{"compound": "cubic C", "space_group": "Fd-3m", "system": "complex formed by substitutional O and substitutional S, ground-state configuration in each charge state", "method": "DD-r2SCAN", "lowest principal value of the elastic dipole (positive if it expands the crystal) (charge +1, Fermi level at the valence band top) [eV]": 18.4, "middle principal value of the elastic dipole (positive if it expands the crystal) (charge +1, Fermi level at the valence band top) [eV]": 31.7, "highest principal value of the elastic dipole (positive if it expands the crystal) (charge +1, Fermi level at the valence band top) [eV]": 50.9}
{"compound": "4H-SiC", "space_group": "P63mc", "system": "complex formed by a Be dopant on a Si site and a F dopant on a C site, ground-state configuration in each charge state", "method": "DD-r2SCAN", "remark": "not checked against measurements", "lowest principal value of the elastic dipole (positive if it expands the crystal) (charge -1, Fermi level at the valence band top) [eV]": -12.5, "middle principal value of the elastic dipole (positive if it expands the crystal) (charge -1, Fermi level at the valence band top) [eV]": 5.4, "highest principal value of the elastic dipole (positive if it expands the crystal) (charge -1, Fermi level at the valence band top) [eV]": 17.3}
{"compound": "ordered Hf0.5Zr0.5O2", "space_group": "Pc", "system": "complex formed by a C dopant on an O site and an Y dopant on a Hf site, ordered alloy, ground-state structure in each charge state", "method": "r2SCAN", "remark": "the pair may not be bound; the supercell may bias an open shell's anisotropy; not checked against measurements", "lowest principal value of the elastic dipole (positive if it expands the crystal) (charge -2, Fermi level at the valence band top) [eV]": 13.1, "middle principal value of the elastic dipole (positive if it expands the crystal) (charge -2, Fermi level at the valence band top) [eV]": 19.8, "highest principal value of the elastic dipole (positive if it expands the crystal) (charge -2, Fermi level at the valence band top) [eV]": 23.5}
{"compound": "monoclinic HfO2", "system": "complex formed by a Ba dopant on a Hf site and interstitial Cu, ground-state configuration in each charge state", "method": "r2SCAN", "remark": "not checked against measurements", "lowest principal value of the elastic dipole (positive if it expands the crystal) (charge -3, Fermi level at the valence band top) [eV]": 28.0, "middle principal value of the elastic dipole (positive if it expands the crystal) (charge -3, Fermi level at the valence band top) [eV]": 36.6, "highest principal value of the elastic dipole (positive if it expands the crystal) (charge -3, Fermi level at the valence band top) [eV]": 57.4}
{"compound": "GaAs", "system": "complex formed by a Mg dopant on a Ga site and a S dopant on an As site, ground-state configuration in each charge state", "method": "HSE06", "lowest principal value of the elastic dipole (positive if it expands the crystal) (charge 0) [eV]": 0.8, "middle principal value of the elastic dipole (positive if it expands the crystal) (charge 0) [eV]": 1.1, "highest principal value of the elastic dipole (positive if it expands the crystal) (charge 0) [eV]": 1.1}
{"compound": "Si", "system": "complex formed by substitutional Ga and substitutional Te, ground-state configuration in each charge state", "method": "DD-r2SCAN", "lowest principal value of the elastic dipole (positive if it expands the crystal) (charge 0) [eV]": 5.8, "middle principal value of the elastic dipole (positive if it expands the crystal) (charge 0) [eV]": 10.3, "highest principal value of the elastic dipole (positive if it expands the crystal) (charge 0) [eV]": 10.3}
{"compound": "AlN", "system": "complex formed by a Hf dopant on an Al site and the N self-interstitial, ground-state configuration in each charge state", "method": "HSE06", "remark": "not checked against measurements", "lowest principal value of the elastic dipole (positive if it expands the crystal) (charge 0) [eV]": 12.2, "middle principal value of the elastic dipole (positive if it expands the crystal) (charge 0) [eV]": 28.2, "highest principal value of the elastic dipole (positive if it expands the crystal) (charge 0) [eV]": 28.9}
{"compound": "theta-Al2O3", "system": "complex formed by a Hf dopant on an Al site and a Mg dopant on an Al site, ground-state configuration in each charge state", "method": "HSE06", "remark": "the supercell may bias an open shell's anisotropy; not checked against measurements", "lowest principal value of the elastic dipole (positive if it expands the crystal) (charge +1, Fermi level at the valence band top) [eV]": 17.2, "middle principal value of the elastic dipole (positive if it expands the crystal) (charge +1, Fermi level at the valence band top) [eV]": 23.1, "highest principal value of the elastic dipole (positive if it expands the crystal) (charge +1, Fermi level at the valence band top) [eV]": 25.5}